First-principles data

Q: What does hybrid DFT (HSE06) give for CrMo2Pd6Zn3 [Cmmm] (remark: not the ground state)?
A: The density of states within about 0.4 eV of the Fermi level is 0.353 states/eV per atom, the spin polarisation near the Fermi level is 18.47 % and the largest spin moment on one atom is 3.839 μB.